| Compound | Case | Functional | Remark | Result |
|---|---|---|---|---|
| a regular As-As bond near the interface of Al2O3 on As-terminated In0.5Ga0.5As(001) | 1.2 Å into the In0.5Ga0.5As from interface 1, the upper As-terminated (001) face of In0.5Ga0.5As against Al2O3, total charge 0, reaction: among the atoms of As-As + H2, a step that breaks As-As and H-H and forms As-H and As-H | HISS | one path at one site in one model; a more direct path may be much lower; not checked against measurements | activation energy of the forward reaction 1.14 eV; reverse activation energy 0.82 eV |
| gas-phase DI process e⁻ + NbO(NH2) → 2e⁻ + NbO⁺ + NH2 | - | r2SCAN-D4//ωB97X-D3(BJ) | not checked against measurements | thermodynamic threshold (T = 0 K) 11.02 eV |
| amorphous InGaZnO4 | O atom (neighbours Ga at 1.91 Å (which has 4 O), In at 2.21 Å (4 O), In at 2.33 Å (6 O), In at 2.42 Å (6 O); 1.95 Å from the defect) at an O vacancy (charge +2; the missing O was bonded to 3 In and 1 Zn; nearest metals In at 2.2 Å, Zn at 2.3 Å, In at 2.4 Å, In at 2.6 Å and Ga at 3.1 Å), spectrum broadened by 1 eV, photon energies calibrated using the experimental ZnO peak | LAK with a full core hole on r2SCAN geometries | such values missed their lab check; a learned potential made the glass | leading-edge position of the O K-edge XAS at σ_abs = 0.25 Mb 531.90 eV; centre of gravity of the oxygen K-edge X-ray absorption spectrum over 528–548 eV 538.02 eV; energy position of peak 1 of 3 in the O K-edge X-ray absorption near-edge structure 533.0 eV; O K-edge XAS peak position (peak 2 of 3) 540.4 eV; energy position of peak 3 of 3 in the O K-edge absorption spectrum 546.4 eV |
| amorphous indium gallium zinc oxide with an atomic ratio of In:Ga:Zn = 1:2:1 | O atom (bonded to 2 In, 1 Ga and 1 Zn; 3.56 Å from the defect) at interstitial H (charge -1; as a hydroxyl; nearest metals Ga at 2.3 Å, In at 2.4 Å, Ga at 2.6 Å, Zn at 2.6 Å and In at 2.6 Å) | r2SCAN meta-GGA | not checked against measurements; a learned potential made the glass; metals trap two of the electrons, and in HSE06 such forms are almost never as stable as charge +1; includes a lasting rearrangement of the glass; without the cell's charged background, about 0.2 eV higher per unit of positive charge; with the core hole its sign may differ | O 1s XPS binding energy shift (initial-state approximation) referenced to the mean of all O sites in the defect-free film 0.32 eV; initial-state ΔBE(O 1s) vs. the same atom without the defect 0.33 eV |